Calculated properties

r2SCAN+rVV10 gives charge-compensated Al/Gd co-doped polar orthorhombic Hf₀.₅Zr₀.₅O₂ (Pca2_1) with Al on 6.25% and Gd on 6.25% of cation sites and vacancies on 3.12% of O sites (cell relaxed to zero stress, single Hf₁₄Zr₁₄Al₂Gd₂O₆₂ SQS, all units switched together through Pbcm, oxygen penetrating the cation planes) (remark: not checked against measurements) a switching barrier of 148.7 meV per formula unit, an energy of the reversed state relative to the start, with the dopants left in place of 7.0 meV per formula unit and a spontaneous polarization (half the charge switched along c) of 78.1 μC/cm². r2SCAN ΔSCF on r2SCAN+rVV10 geometries predicts that a Si atom (bonded to 2 C and 2 Cl) of intact adsorbed SiMe2Cl2 on bare Ir(111) (coverage 0.98 per nm²) (remark: its lab check passed, but had no case like this; at best metastable, as a reacted form is lower) has a core-level Si 2p3/2 binding energy (from the Fermi level, calibrated to one measured line) of 101.71 eV. r2SCAN+rVV10 gives a substrate-free ZrO₂ film 10 cation layers thick, cut parallel to the (112) plane of the tetragonal P42/nmc crystal (indexing cell: 3.6 × 3.6 × 5.2 Å, adsorbates: none) (remark: not checked against measurements; it may have no barrier to the lower form; only metastable) a surface energy (mean of both faces) of 1.9 J/m2, an energy relative to the bulk monoclinic (P21/c) phase of 501.2 meV per cation, an energy above the lowest structure found for this film of 28 meV per cation and a magnitude of the difference between its faces' vacuum levels of 0.00 eV. DFT-r2SCAN gives the recoil ejection of GaF from the surface of rearranged form of amorphous InGaZnO4 with OH, then modified (OH replaced by F: 6.9 per nm²) (kick along the outward normal to the group GaF as a whole with ligands that it shared with its neighbours, which has 3 Ga-O, 1 Ga-F and 1 F-In bonds to the surface and whose Ga lies 1.70 Å below the highest atom, 1.16 nm² cell at 0 K) (remark: a learned potential made the glass) a mean Bader charge of the F bonded to it (before the kick) of -0.76 e, a mean Bader charge of the In bonded to it (before the kick) of 2.05 e and a mean Bader charge of the O bonded to it (before the kick) of -1.27 e. DFT-HSE06 predicts that a complex of Hf-site In and O-site N in monoclinic hafnium oxide (charge +3, spin 1/2, on the O site with 3 Hf at a mean 2.08 Å, about C1 symmetry, nucleus: O with 4 Hf at 2.11 to 2.26 Å, 2.52 Å from the atom with the most spin) has a principal ¹⁷O hyperfine value (smallest in size) of -6.35 MHz, a principal ¹⁷O hyperfine value (middle in size) of -6.41 MHz, a principal ¹⁷O hyperfine value (largest in size) of -16.2 MHz and a core-polarization part of the isotropic ¹⁷O hyperfine coupling of 2.29 MHz. r2SCAN on r2SCAN+rVV10 geometries gives a surface O atom (bonded to H and Al, and to Mo of the adsorbate; 0.6 Å below the adsorbate-free surface's top heavy atom) beside reacted Mo(NtBu)2(NMe2)2 (turned into C12H31MoN4 (with H from the slab, on O)) on non-crystalline Al₂O₃ carrying 7.2 OH per nm² of surface (coverage = 0.45/nm2) (remark: one small patch, and a learned potential made the glass; the surface is metastable, as it has a lower form; other products may be lower) a Bader charge of O (ground state) of -1.38 e and a Bader charge of O (with the core hole, counting its charge) of -0.89 e. DFT-HSE06 predicts that an oxygen–zirconium divacancy in ordered Hf₀.₅Zr₀.₅O₂ (space group Pc) (on the O sublattice with 2 Hf and 1 Zr neighbours, average bond length 2.11 Å, total magnetization 1 μB for q = +1 and 0 μB for q = 0, in a metastable structure at q = 0) (remark: such barriers missed their lab check, and real ones can be far lower) has a classical capture barrier from the configuration-coordinate curves (electron capture at charge +1) of 1.12 eV and a Marcus capture barrier (electron capture at charge +1) of 0.98 eV. DFT-r2SCAN predicts that a Ga atom (bonded to 4 O; 3.90 Å from the defect) at an O vacancy holding one H (charge -1; as H on metal; the missing O was bonded to 3 Ga; nearest metals Ga at 1.8 Å, Ga at 1.8 Å, Ga at 2.5 Å, Ga at 3.4 Å and Ga at 3.7 Å) in amorphous gallium-zinc oxide (5:1 Ga:Zn) (remark: not checked against measurements; a learned potential made the glass; metals trap two of the electrons; without the cell's charged background, about 0.2 eV higher per unit of positive charge; with the core hole its sign may differ) has an initial-state Ga 1s binding-energy shift (relative to its element's mean in the defect-free film) of -0.12 eV and an initial-state Ga 1s binding-energy shift (relative to the same atom without the defect) of -0.08 eV. ωB97X-D3(BJ) gives gaseous Ti(OMe)4(OMe2)⁻ (doublet, anion of: (dimethyl ether)tetramethoxotitanium) a zero-point energy of 6.706 eV. LAK on r2SCAN geometries gives a Ga atom (neighbours O at 1.85 and 1.88 Å; H at 1.71 Å; nearest metal Ga at 3.01 Å; 1.71 Å from the defect) with the most spin in its sphere at an O vacancy holding one H (charge 0; as H on metal; the missing O was bonded to 3 Ga; nearest metals Ga at 1.9 Å, Ga at 2.2 Å, Ga at 2.3 Å, Ga at 3.0 Å and Ga at 3.5 Å) in amorphous form of Ga₂O₃ (remark: not checked against measurements; a learned potential made the glass; the isotropic part lacks core polarization; this form is never the stable one in HSE06) an isotropic ⁶⁹Ga hyperfine coupling of 4495 MHz, a principal ⁶⁹Ga hyperfine value (smallest in size) of 4413 MHz, a principal ⁶⁹Ga hyperfine value (middle in size) of 4413 MHz and a principal ⁶⁹Ga hyperfine value (largest in size) of 4660 MHz. HSE06 on r2SCAN geometries predicts that an O atom (bonded to 2 In and 1 Ga; 3.29 Å from the defect) at an O vacancy (charge 0; the missing O was bonded to 4 In; nearest metals In at 1.6 Å, In at 2.2 Å, In at 2.2 Å, In at 2.6 Å and In at 3.6 Å) in amorphous In-Ga oxide (In:Ga = 2:1) (remark: such values missed their lab check; a learned potential made the glass) has a quadrupole coupling C_Q of ¹⁷O of 5.65 MHz. r2SCAN+rVV10 gives the reaction SiH3* + H* → SiH2* + H2(g) (elimination from an adsorbed fragment; the group's H leaves with the other site's H) at neighbouring atoms of two dimers in one row (Ge-SiH3 and Ge-H) on otherwise H-passivated Ge(001)-2×1 surface (surface cell area 2.56 nm²) (remark: not checked against measurements) a reaction energy (to the separated products) of 1.09 eV and a reaction energy (to the adsorbed products, before desorption) of 1.03 eV. r2SCAN on HSE06 geometries predicts that Fe on Ga's site next to P on N's site in wurtzite GaN (space group P63mc) (charge -1, spin 2, about Cs symmetry, nucleus: Ga with 3 N at 1.95 Å and 1 P at 2.20 Å, 3.75 Å from the atom with the most spin) has a quadrupole coupling eQVzz/h of ⁶⁹Ga of -11.6 MHz and a net spin on the atom (in its Voronoi cell) of 0.004 electrons. r2SCAN+rVV10 on rescaled r2SCAN geometries predicts that F diffusing interstitially in tungsten disilicide (WSi₂) (space group I4/mmm) (remark: not checked against measurements) has a migration barrier for diffusion in three dimensions (without zero-point energy) of 0.63 eV and a migration barrier for diffusion in three dimensions (with zero-point energy from r2SCAN) of 0.62 eV. r2SCAN+rVV10 predicts that Sc-doped orthorhombic Pbcn Hf₀.₇₅Zr₀.₂₅O₂ with 12.5% of cation sites doped and charge-compensating O vacancies on 3.12% of O sites (fully relaxed Hf₂₁Zr₇Sc₄O₆₂ supercell, one special quasi-random structure) has a volume per cation site of 36.27 Å³. HSE06-D3(BJ)//r2SCAN+rVV10 with a ωB97M-V cluster correction gives the reaction O-H* + ZnEt2 → O-ZnEt* + C2H6 (first ligand exchange) on low-cristobalite SiO₂(101) carrying 2.4 TMS-capped sites (OSiMe3) and 2.4 OH per nm² (1.63 nm² surface cell) (remark: r2SCAN+rVV10 missed its lab check on barriers) an activation barrier (from the adsorbed state) of 1.02 eV, a transition-state energy (relative to the separated reactants) of 0.29 eV, a reverse barrier (from the adsorbed products) of 1.95 eV and an overall barrier (largest rise from any state to a later one, desorption included) of 1.02 eV. PBEsol on r2SCAN geometries predicts that the recoil ejection of Ni from the surface of bare Ni(111) (kick along the outward normal to the Ni atom, which has 9 Ni-Ni bonds to the surface and is outermost, 0.62 nm² cell at 0 K) (remark: the same calculation in r2SCAN missed its lab check on differences between elements' cohesive energies) has a frozen-atom removal energy (to take neutral Ni far away with every atom frozen) of 6.76 eV. DFT-PBEsol predicts that diffusion of Mo along the Ir(111)–α-quartz SiO₂(0001) coincidence boundary, SiO₂ being O-terminated (13:4 surface unit cells, twist angle 13.9°, in-plane strain in SiO₂ of -0.4% and -0.4%) (remark: the same calculation in r2SCAN missed its lab check; an idealized interface) has a migration barrier of the pair of substitutional Mo and a vacancy on Ir sites (along [-101]) of 3.06 eV and a migration barrier of the pair of substitutional Mo and a vacancy on Ir sites (along [1-21]) of 3.06 eV. r2SCAN ΔSCF on r2SCAN+rVV10 geometries gives a surface N atom (bonded to H and Ta; 1.7 Å above the adsorbate-free surface's top heavy atom) beside reacted H2Se (split into HSe (on Ta) and H (on N)) on distorted cubic TaN(100) without adsorbates (coverage = 0.65/nm2) (remark: its lab check passed, but had no case like this; the thin slab distorts; the surface is metastable, as it has a lower form; the slab is probably too thin, so it may be 0.4 eV off; other products may be lower) a core-level N 1s binding energy (from the Fermi level, calibrated to one measured line) of 396.93 eV, a core-level N 1s binding-energy shift (relative to the substrate's own line) of -1.50 eV, an initial-state part of the N 1s shift (relative to the substrate's own line) of -2.13 eV and a final-state (screening) part of the N 1s shift (relative to the substrate's own line) of 0.63 eV. r2SCAN with a full core hole predicts that an O atom (of a hydroxyl; neighbours Zn at 2.04 Å (which has 5 O), In at 2.23 Å (5 O), In at 2.36 Å (6 O); H at 0.992 Å; 0.99 Å from the defect) at interstitial H (charge +1; as a hydroxyl; nearest metals Zn at 2.4 Å, In at 2.6 Å, Zn at 2.7 Å, In at 2.7 Å and In at 2.8 Å) in amorphous In-Zn oxide (In:Zn = 5:1) (remark: such values missed their lab check; a learned potential made the glass) has a shift of the onset of the O K-edge absorption (relative to the same atom without the defect) of 2.15 eV and a shift of the centroid of the O K-edge absorption (relative to the same atom without the defect) of 0.78 eV. HSE06-D3(BJ)//r2SCAN+rVV10 predicts that a neutral Pb atom on Ge's site in clean germanium (001) surface with a 2×1 reconstruction (surface cell area 1.28 nm²) (remark: r2SCAN+rVV10 missed its lab check) has a segregation energy from the ninth atomic layer to the top atomic layer (negative if favourable) of -1.15 eV, a segregation energy from the ninth atomic layer to the second atomic layer (negative if favourable) of -0.35 eV, a segregation energy from the ninth atomic layer to the third atomic layer (between the dimer rows) (negative if favourable) of -0.28 eV, a segregation energy from the ninth atomic layer to the fourth atomic layer (between the dimer rows) (negative if favourable) of -0.19 eV and a segregation energy from the ninth atomic layer to the sixth atomic layer (negative if favourable) of -0.02 eV. rev-vdW-DF2 gives the reaction of Rh(acac)3* with O* on Rh(100) to give Rh(CH₃C(O)CHC(CH₂)O)(acac)2* and OH* (acac: acetylacetonate) (remark: this method puts whole depositions too far uphill) a reaction energy (each species adsorbed separately) of -1.97 eV. RPBE//rev-vdW-DF2 gives the reaction N2H4* → 2 NH2* on Ru(10-15) precovered with 1.2 dmpd per nm² (1.69 nm² cell, dmpd: 2,4-dimethylpentadienyl) (remark: not checked against measurements) a reaction energy (each species adsorbed separately) of -2.52 eV. DFT-r2SCAN gives Be migration by the interstitial mechanism in MoN (space group Pnma) (axes b < c < a) a Bader charge of Be (in the lowest state) of 1.61 e, a magnetic moment of Be (in the lowest state) of 0 μB, a relaxation volume (in the lowest state) of 6.6 Å³ and a shortest Be-N distance (in the lowest state) of 1.65 Å.